Simulation summary

At the HSE06 on r2SCAN geometries level, an O atom (bonded to 2 In and 1 Ga; 3.42 Å from the defect) at interstitial H (charge +1; as a hydroxyl; nearest metals Zn at 2.6 Å, In at 2.6 Å, In at 2.7 Å, Zn at 2.9 Å and Ga at 3.2 Å) in non-crystalline InGaZnO₄ formed by cooling at 270 kelvin per picosecond (remark: such values missed their lab check; a learned potential made the glass; includes a lasting rearrangement of the glass) shows a ¹⁷O quadrupole coupling constant (C_Q) of 5.81 MHz.
At the hybrid DFT (HSE06) level, Cd incorporated on the Ga sublattice next to S incorporated on the N sublattice (Cd_Ga–S_N) in hexagonal GaN (charge +1, spin 1/2, about C1 symmetry, nucleus: N with 3 Ga at 1.90 to 1.92 Å and 1 Cd at 2.10 Å, 3.63 Å from the atom with the most spin) shows a p-orbital spin population in the atom's PAW sphere of 0.054 electrons.
At the PBEsol ΔSCF on r2SCAN+rVV10 geometries level, a C atom (bonded to H and 2 C) of intact adsorbed acetylacetone (enol) on aminated m-HfO₂(001) (3.8 μ-NH₂ nm⁻², 3.8 μ-OH nm⁻²) (surface coverage 0.95 nm⁻²) (remark: not checked against measurements; the surface is metastable, as it has a lower form; at best metastable, as a reacted form is lower) shows a C 1s binding energy shift relative to C bonded to H and 2 C in gas-phase acetylacetone of -0.35 eV.
According to B3LYP-D4/C-PCM, the second intermediate in the aqueous cleavage of the Si-O bond of Si(OSiH3)(OH)2-OH (a cluster model of SiO2) by HF with HCl (3 further explicit waters, etchant at 1 mol/L, its parts already together, associative path; at this point: adduct) has a Si–O(leaving group) distance of 1.864 Å, a Si–F distance to the incoming group of 1.705 Å and an angle θ between the newly formed bond and the bond to the leaving group (LG) of 179 deg.
At the DFT (r2SCAN) level, an O atom (bonded to 1 In, 1 Ga and 1 Zn; 2.14 Å from the defect) at interstitial H (charge -1; as a hydroxyl; nearest metals Zn at 2.5 Å, Ga at 2.5 Å, Zn at 2.5 Å, Ga at 2.7 Å and Zn at 3.0 Å) in non-crystalline In–Ga–Zn oxide with [In]:[Ga]:[Zn] = 1:3:6 (remark: not checked against measurements; a learned potential made the glass; metals trap two of the electrons, and in HSE06 such forms are almost never as stable as charge +1; includes a lasting rearrangement of the glass; without the cell's charged background, about 0.2 eV higher per unit of positive charge; with the core hole its sign may differ) shows an O 1s BE shift (initial state only) vs. mean O BE of the defect-free film of -0.40 eV and an initial-state O 1s core-level binding energy shift relative to the same atom in the defect-free structure of -0.21 eV.
According to RPBE on r2SCAN geometries, La interstitial in a-TaB₂ (seeded in the largest open-volume sites and relaxed, site-averaged) (remark: the same calculation in r2SCAN missed its lab check; a learned potential made the glass; other atoms move most in some hops; single hops understate the barrier to diffusion) has a smallest single-jump activation barrier of 3.96 eV and a saddle-point solution energy of the lowest-barrier hop vs. bulk La of 6.96 eV.
At the DFT-PBEsol level, a free-standing 0.99 nm diameter [110] nanowire of Co in Fm-3m (18 atoms per repeat) shows a fractional coordination loss 1 − ⟨Z⟩/Z_bulk of the ideal cut (neighbors within 2.94 Å) of 22 % and a ratio of undercoordinated to total atoms Nuc/N_tot for the ideal bulk truncation of 67 %.
At the r2SCAN on r2SCAN+rVV10 geometries level, a surface Si atom (bonded to 4 N; 0.5 Å below the adsorbate-free surface's top heavy atom) beside reacted CHF3 (split into CHF (on N) and 2 × F (on Si)) on bare (0001)-oriented β-Si₃N₄ surface (surface coverage 0.67 nm⁻²) (remark: the surface is metastable, as it has a lower form; other products may be lower) shows a Bader charge on Si in the ground state of 2.90 e.